{"formula": "amorphous InGaZnO4", "case": "O atom (bonded to 1 In, 1 Ga and 2 Zn; 2.43 Å from the defect) at interstitial H (charge -1; as H on metal; nearest metals Zn at 1.7 Å, In at 1.9 Å, Zn at 2.6 Å, Zn at 3.4 Å and Ga at 3.4 Å)", "xc": "HSE06 on r2SCAN geometries", "remark": "such values missed their lab check; a learned potential made the glass; usually not the lowest form at this charge", "nuclear quadrupole coupling constant C_Q of ¹⁷O [MHz]": -2.07}